Li3Co3MnO8 (C2/m) by r²SCAN+U shifted to the HSE06 gap -> direct absorption onset at α = 1 μm⁻¹ 3.29 eV, calculated onset–gap separation (E_onset − E_gap) 0.20 eV, direct absorption onset at α = 10 μm⁻¹ 3.63 eV, direct-transition absorption coefficient α(589 nm) 0.00 per μm, ideal solar cell efficiency for a 0.5 μm thick absorber with direct absorption only 2.5 %